{"formula": "ethylenediamine adsorbed on hydroxylated α-Al2O3(0001), with 15.3 bridging OH per nm²", "case": "molecular adsorption, coverage 0.73 nm⁻²", "xc": "r2SCAN+rVV10", "total Bader charge summed over the adsorbate atoms, net of nuclear charge [e]": 0.05, "vacuum level shift ΔE_vac due to adsorption [eV]": -0.43}
{"formula": "N on O's site in amorphous Ga2O3", "case": "at an O site originally bonded to Ga at 1.83 Å, Ga at 1.91 Å, Ga at 1.92 Å", "xc": "HISS", "remark": "a learned potential made the glass; not checked against measurements, and a related check on crystals missed; one site in one model", "V_O filling energy per ½N₂ (charge 0 vacant, -1 occupied, εF at the CBM, negative if energy is released) [eV]": -1.87, "V_O filling energy per ½N₂ (charge +2 vacant, -1 occupied, εF at the CBM, negative if energy is released) [eV]": -4.15}
{"formula": "ordered Hf₀.₅Zr₀.₅O₂", "sg": "No. 2", "case": "Ge dopant on a Zr site (Ge_Zr), alloy with ordered site occupancies", "xc": "HSE06", "remark": "the carriers may be the host's own; a charge may not be stable; the host's gap may be too narrow", "(2+/0) thermodynamic transition level above the valence band edge [eV]": 0.94, "(2+/0) thermodynamic transition level below the conduction band edge [eV]": 4.51}
{"formula": "free pair of neutral carbon and hafnium atoms", "case": "interaction energy as a fraction of the bare internuclear repulsion, lowest state identified", "xc": "scalar-relativistic r2SCAN", "remark": "not checked against measurements; lacks spin-orbit coupling, which matters here", "Coulomb screening function at an internuclear distance of 0.8 Å": 0.0154, "Coulomb screening function at an internuclear distance of 0.9 Å": 0.00992, "Coulomb screening function at an internuclear distance of 1 Å": 0.00629, "Coulomb screening function at an internuclear distance of 1.1 Å": 0.00379, "Coulomb screening function at an internuclear distance of 1.2 Å": 0.00209, "Coulomb screening function at an internuclear distance of 1.3 Å": 0.000897}